Calculated properties

formula  symmetry  case  functional  ionization energy [eV]
C3 N6 Y2(11-20) surface  R-3c, rhombohedral  terminated by CN4 over 2 C, from the bulk band edges  DFT-HSE06  7.57